Computed values

Calculations on HfTiO (P2/c, No. 13) (periodic 2/2 multilayer) with r2SCAN meta-GGA yield a mean distance from Ti to its 3 nearest neighbours of 2.219 Å and a mean distance from Hf to its 3 nearest neighbours of 2.247 Å.